When [Cu(C6H5N3)(H2O)2]⁺(aq) (T-shaped, singlet, ligand bound by 1 ring N, protonated at ring N; ligand, in any protonation state: benzotriazole) is calculated with ωB97M-V/SMD//B3LYP-D4 with 12 explicit outer waters, the total outer-water charge (IAO) is 0.21 e.
We ran ωB97M-V/SMD//B3LYP-D4 with 12 explicit outer waters on [Cd(C5H7O2)(H2O)4]⁺(aq) (octahedral, singlet, ligand bound by 2 carbonyl O; ligand, in any protonation state: acetylacetonate) and found that its total outer-water charge (IAO) is 0.25 e.